At the r²SCAN level, the (210) facet of Mg3InGaSn3Sb8 (space group #81) shows a surface energy per unit area of 0.56 J/m2.

According to r²SCAN+rVV10, SrPbS2 (space group #123) has a density of 5.58 g cm⁻³, a ΔE vs. competing phases of -6 meV per atom and a cohesive energy (E_coh) of 4.39 eV/atom.

According to r²SCAN+rVV10, Rh2IrTe3 (space group P63/mmc) has a total magnetic moment per atom of 0.00 Bohr magnetons per atom.

According to r²SCAN, wurtzite BAs (space group #186) (temperature: 300) has a lattice thermal conductivity κL in the c direction at 300 K from the phonon BTE with the r2SCAN functional of 885.46 W m⁻¹ K⁻¹. As measured, BAs (zincblende, F-43m) has a thermal conductivity of 1260 W/(m K) (single crystal, 298 K, isotopically pure 10B, highest of many spots, time-domain thermoreflectance).